MACE-MPA-0 (machine-learned potential) predicts that tetragonal Co1 Na5 O2 S1 (P4/mmm, tetragonal) (biaxially strained by -1% in the (001) plane) has a lowest optical phonon at the zone centre (negative if imaginary) of 77.82 cm⁻¹.
PET-OMat-S (machine-learned potential) predicts that Gd2MnAlO6 (R-3) has a lowest optical phonon at the zone centre (negative if imaginary) of -580.4 cm⁻¹.
DFT (PBEsol) predicts that orthorhombic As1 Ca1 Cl1 Mg1 (Pmm2, orthorhombic) has a lowest optical phonon at the zone centre (negative if imaginary) of 64.51 cm⁻¹.
SevenNet-l3i5 (machine-learned potential) gives 1T-Li2MnO2 (+1.5% strain along [0001], no Poisson relaxation) a lowest optical phonon at the zone centre (negative if imaginary) of 187.9 cm⁻¹.
MACE-MPA-0 (machine-learned potential) predicts that hexagonal Ag1 Li2 Nb1 O4 (P-6m2, hexagonal) has a lowest optical phonon at the zone centre (negative if imaginary) of -67.26 cm⁻¹.
PET-OMat-S (machine-learned potential) gives rhombohedral Ce1 Zr1 (R-3m, rhombohedral) a lowest optical phonon at the zone centre (negative if imaginary) of 34.08 cm⁻¹.
optB88-vdW predicts that trigonal Ge1 S1 Se1 (P3m1, trigonal) has a lowest optical phonon at the zone centre (negative if imaginary) of 140.0 cm⁻¹.
PET-OMat-S (machine-learned potential) gives cubic SrTiO3 (biaxially strained by +1.5% in the (001) plane) a lowest optical phonon at the zone centre (negative if imaginary) of -206.0 cm⁻¹.
PET-OMAD-S+D3(BJ) (machine-learned potential) gives rhombohedral Mo1 S1 Te1 (R3m, rhombohedral) (at a pressure of 4 GPa) a lowest optical phonon at the zone centre (negative if imaginary) of 149.2 cm⁻¹.
DFT-LDA predicts that rhombohedral Ta1 Te2 (R-3m, rhombohedral) (-3% [11-20] uniaxial strain) has a lowest optical phonon at the zone centre (negative if imaginary) of 111.2 cm⁻¹.
PET-MAD-S 1.6 (machine-learned potential) predicts that tetragonal C1 I4 Pb4 (I4/mmm, tetragonal) has a lowest optical phonon at the zone centre (negative if imaginary) of -204.4 cm⁻¹.
DFT (PBE) predicts that monoclinic O10 P4 Sb1 Ta1 (Pc, monoclinic) has a lowest optical phonon at the zone centre (negative if imaginary) of 37.07 cm⁻¹.
DFT-LDA predicts that rhombohedral ordered Hg0.5Zn0.5S0.5Te0.5 (R3m, rhombohedral) has a lowest optical phonon at the zone centre (negative if imaginary) of 31.87 cm⁻¹.
GFN1-xTB (tight binding) predicts that trigonal As2 Ga3 P1 (P3m1, trigonal) (+1.5% biaxial strain in (0001), no Poisson relaxation) has a lowest optical phonon at the zone centre (negative if imaginary) of 47.69 cm⁻¹.
SevenNet-l3i5 (machine-learned potential) predicts that tetragonal Nb2 S5 (I4/mmm, tetragonal) has a lowest optical phonon at the zone centre (negative if imaginary) of -93.60 cm⁻¹.
DFT (PBE) gives tetragonal Ni1 O1 (P4_2/mmc, tetragonal) (+2% [100] uniaxial strain) a lowest optical phonon at the zone centre (negative if imaginary) of 205.8 cm⁻¹.